dehydrated amorphous SiO₂ surface exposing strained silicon atoms and bearing 1.4 free OH groups per square nanometer, C atom (in C2H6N; bonded to 3 H and N; one of 2 alike) of reacted Mo(NMe2)4 (split into C6H18MoN3 (on O) and C2H6N (on Si)), at a coverage of 0.69/nm²; r²SCAN ΔSCF on r²SCAN+rVV10 geometries (remark: its lab check passed, but had no case like this; one small patch, and a learned potential made the glass; the surface is metastable, as it has a lower form; other products may be lower); EB(C 1s) (adsorbate-free surface E_vac = 0, calibrated to one experimental line) 290.96 eV
(2×2)-O_hcp/Ru(0001) at θ_O = 0.25, C atom (in C14H17Ru; bonded to 2 H and C, and to 2 Ru of the surface) of the adsorbed product of the step Ru(EtCp)2 → C14H17Ru* + H* (Ru(EtCp)2 dissociates at a C-H bond of an ethyl's CH3), at a coverage of 0.99/nm²; r²SCAN ΔSCF on r²SCAN+rVV10 geometries (remark: its lab check passed, but had no case like this; the product may have lower forms); C 1s core-level binding energy relative to EF (calibrated against one experimental peak) 283.49 eV
hydroxylated monoclinic HfO2(-111), with 2.3 terminal OH and 2.3 bridging OH per nm², C atom (bonded to 3 H and C; one of 3 alike) of intact adsorbed (2,4-dimethylpentadienyl)(ethylcyclopentadienyl)ruthenium, coverage 0.76 per nm²; HSE06 ΔSCF on r²SCAN+rVV10 geometries (remark: its lab check passed, but had no case like this); EB(C 1s) (adsorbate-free surface E_vac = 0, calibrated to one experimental line) 290.05 eV